DFT results

Crystal; Case; Functional; Remark; Result
WOI3 adsorbed on Si-terminated tetragonal WSi2(112); -; detailed balance with unit sticking on r2SCAN+rVV10//rev-vdW-DF2; "the same calculation in rev-vdW-DF2 missed its lab check on binding energies; the surface itself rearranges; some starts fell apart, so it may be short-lived"; "log10 of the desorption rate constant in s⁻¹ (200 °C) -23.2; log10 of the desorption rate constant in s⁻¹ (300 °C) -15.8; log10 of the desorption rate constant in s⁻¹ (400 °C) -10.6"
a-Al2O3 (7.2 OH/nm²); reaction Ru(cymene)(chd) → Ru(cymene)* + chd (Ru(cymene)(chd) = (1,3-cyclohexadiene)(p-cymene)ruthenium), 1.11 nm² surface unit cell, gas-phase pressure of 10 Pa; transition-state theory on r2SCAN+rVV10; "this method missed its lab check on sticking probabilities; a lower path may exist; crowded by its periodic images; includes a surface proton's move; one patch of a glass that a learned potential made; the products lie above the transition state; the saddle may be that of another motion; the slab has a lower form; with estimated vibrations"; "log10 of the prefactor of the reaction from the adsorbed state in s⁻¹ (250 °C) 11.5; log10 of the rate constant of the reaction from the adsorbed state in s⁻¹ (250 °C) -2.4"